Simulation summary

Compound, Symmetry, Theory, Result
tetragonal CuCdBeGaTe4, I-4, r2SCAN+rVV10, density 5.81 g/cm^3; energy above the lowest-energy combination of other phases 18 meV per atom; cohesion energy 3.19 eV/atom
rhombohedral NaLa2Y, R-3m, DFT-r2SCAN, density 4.36 g/cm^3; cohesion energy 3.20 eV/atom; density of states at the Fermi level 0.70 per eV per atom